kotoite-type trinickel diborate was studied in PBE0 (remark: in its own antiferromagnetic order), where its net magnetic moment equals 0.00 μB per atom.

Within revPBE+D3, lithium metagallate in Pna21, no. 33 is found to have a static dielectric constant of 6.9. Experiment gives it a static permittivity of 8.5 (for longitudinal-wave transducer element).